Computed values

Crystal  Symmetry  Case  Functional  Remark  Result
CMgZn  R-3m, #166  4/4 SL  GW (G₀W₀@HSE06)  -  computed bandgap energy 1.06 eV
GdIr4LuTi4  P4/mmm, #123  1/1 SL  DFT-HSE06  -  total magnetic moment per atom 0.92 Bohr magnetons per atom
Al2BrClSSe  Pm, #6  1/1 SL  PBEsol+D3  -  effective mass of electrons 0.32 m0
chromium sulfide chloride  -  ultrathin sheet, 2L, θ = 180°, Cl atop Cr  r2SCAN+rVV10+SOC  doubtful  EA 5.65 eV